Calculated properties

ZrCuSiAs [#129], (100) surface plane, film 7.3 angstroms in thickness by LDA -> WF 4.83 eV
CoAl2 [P-3m1], (11-20) surface, 4.1 Å film by PBEsol -> WF 4.23 eV
Zr3Si2 [#127], (100) surface plane, film 3.6 angstroms in thickness by PBE -> WF 3.63 eV
Sr2LaTaAs4 [C2/m], (100) surface, 14.3 Å film by r2SCAN -> WF 1.61 eV
dicopper antimonide (Cu2Sb), film with its surfaces parallel to the (001) planes, roughly 12 Å in thickness, outermost Sb sites occupied by Ge by rev-vdW-DF2 -> WF 4.46 eV
HfTaN2 [#187], (11-20) surface plane, film 4.6 angstroms in thickness by PBE -> WF 3.95 eV
HfTi2Fe [#123], (110) surface plane, film 4.2 angstroms in thickness by LDA (remark: doubtful) -> WF 4.22 eV
ZrWN2 [#187], (11-20) surface plane, film 7.3 angstroms in thickness by r2SCAN+rVV10 -> WF 2.82 eV
beta-iron monoboride, (001) surface plane, film 4.0 angstroms in thickness by PBEsol -> WF 4.69 eV [measured: FeB (Pnma): work function 3.6 eV]
BaSn5 [#191], (11-20) surface plane, film 10.7 angstroms in thickness by r2SCAN -> WF 3.85 eV
Pt3TeSSe4 [Cm], (010) surface, 7.6 Å film by r2SCAN -> WF 5.06 eV
SnTaVS6 [#149], free-standing 2D crystal, N = 2 layers by LDA (remark: doubtful: the cells may differ in a second way, such as a distortion that only some of them made, so their differences needn't come from the stated change) -> WF 5.75 eV
HfSeTe [#156], free-standing 2D crystal, N = 2 layers by PBEsol (remark: doubtful) -> WF 4.92 eV
CoNi2Si6 [#71], (100) surface plane, film 7.6 angstroms in thickness by LDA -> WF 5.09 eV
rock-salt InN [Fm-3m], (001) surface, 7.0 Å film by LDA -> WF 4.62 eV
TiNbCu2 [#99], (110) surface plane, film 8.8 angstroms in thickness by WC -> WF 4.39 eV
hcp Y [P63/mmc], (10-11) surface, 5.4 Å film by vdW-DF-C09 -> WF 2.45 eV [measured: Y (P63/mmc): work function 3.07 eV (thermionic)]
MnFeTe2 [#164], (10-10) surface plane, film 3.5 angstroms in thickness by AM05 -> WF 4.39 eV
TaWS4, free-standing 2D crystal by PBE -> WF 5.83 eV
B2 iron rhodium, (110) surface plane, film 10.5 angstroms in thickness by LDA -> WF 5.21 eV
CoNiSi4 [#166], (11-20) surface plane, film 7.6 angstroms in thickness by PBE -> WF 4.94 eV
ordered TiSi1.5Ge0.5 [#5], (100) surface plane, film 4.2 angstroms in thickness by optB88-vdW -> WF 4.52 eV
MnFe2Co2 [#44], (010) surface plane, film 5.2 angstroms in thickness by PBEsol (remark: doubtful) -> WF 4.79 eV
ZrPtSi2 [#31], (100) surface plane, film 6.1 angstroms in thickness by PBEsol -> WF 4.32 eV